{"formula": "Sn4In3", "sg": "C2/m", "case": "constrained to the Au3Sn4 lattice", "xc": "PBEsol", "DOS within ~0.2 eV of E_F [states/eV per atom]": 0.450}